1. CrPt₂Ni₂ (space group C2/m, no. 12): DFT (LDA) (remark: not the ground state) D(E) averaged from about 0.2 eV below to about 0.2 eV above E_F 1.375 states/eV per atom, spin polarization ratio near the Fermi energy 22.74 %, maximum atom-resolved spin moment 0.972 Bohr magnetons